Calculated properties

Within HSE12s, the (010) surface of Ba2Au6AgZn [C2/m] (6.9 Å film) is found to have a computed band gap E_g of 0.00 eV.

Within HISS, Y₆Al₂O (111) [Fm-3m] (21.8 Å thick film) is found to have a computed band gap E_g of 0.00 eV.

Rh₂S₃ [Pbcn] was studied in HSE, where its computed band gap E_g equals 1.17 eV. Experimentally, Rh2S3 (Pbcn) has a band gap of 0.8 eV (orthorhombic, thermal gap).

Zr₅Ta₃C₄ [Cm] was studied in MS-PBEl, where its computed band gap E_g equals 0.00 eV.

Ge₄RuP₄ [P1] was studied in WC, where its computed band gap E_g equals 1.00 eV.

A (100) film of BaRh2GeP (about 8 Å thick) was studied in HISS, where its computed band gap E_g equals 0.00 eV.

The (010) surface of Hg3Zn2Te5 [Imm2] (11.2 Å film) was studied in GW (G0W0@r²SCAN), where its computed band gap E_g equals 1.92 eV.

Within WC, ordered Sr₂Al₀.₅Ga₀.₅Te₄ [Pm] is found to have a computed band gap E_g of 0.00 eV.

Within HSE, Ca₂PtAu (110) [P4/mmm] (9.9 Å thick film) is found to have a computed band gap E_g of 0.00 eV.

The (001) surface of Na4UO5 [I4/m] (4.6 Å film) was studied in GGA-PBEsol, where its computed band gap E_g equals 2.23 eV.

A (001)-oriented film of La₄GeSb (approximately 9 Å thick, indexed in the unit cell of the ordered structure) was studied in GGA-PBEsol, where its computed band gap E_g equals 0.00 eV.

Within TPSS, In₄Al₂P₃SbAs₂ [R3] is found to have a computed band gap E_g of 0.44 eV.

Zr₂Ni₃CuGa₂ [P3m1] was studied in r²SCAN, where its computed band gap E_g equals 0.00 eV.

A (110)-oriented film of Ca₄ZrPd₅ (~10 Å slab cut parallel to the {110} planes of the cubic parent structure) was studied in r²SCAN, where its computed band gap E_g equals 0.00 eV.

TiNb₅W₂Co₄ [I4/mmm] was studied in HSEsol, where its computed band gap E_g equals 0.00 eV.

Within HSE12s, InB₃N₄ (11-20) [P3m1] (4.1 Å thick film) is found to have a computed band gap E_g of 1.46 eV.

Within evGW@r²SCAN, BiPS [P1] (remark: doubtful: the cells may differ in a second way, such as a distortion that only some of them made, so their differences needn't come from the stated change) is found to have a computed band gap E_g of 0.81 eV.

Within HSE, FePd₂Pt₂ [Cm] is found to have a computed band gap E_g of 0.00 eV.

Within BEEF-vdW, Y₂ScIn₂ (100) [P4/mbm] (11.7 Å thick film) is found to have a computed band gap E_g of 0.00 eV.

Within HSEsol, PdAu₄Ag₄ (001) [I4/mmm] (6.0 Å thick film) is found to have a computed band gap E_g of 0.00 eV.

Within GAM, IrIn₂ (100) [I4/mcm] (12.8 Å thick film) is found to have a computed band gap E_g of 0.00 eV.

ordered Cd₀.₅Zn₀.₅S (110) [Pmn2₁] (3.4 Å thick film) was studied in r²SCAN, where its computed band gap E_g equals 2.79 eV.

Within DFT-LDA, Ni5In [Cmmm] is found to have a computed band gap E_g of 0.00 eV.

Within HSE, ordered CdSn₀.₅Si₀.₅As₂ [I-4] is found to have a computed band gap E_g of 0.93 eV.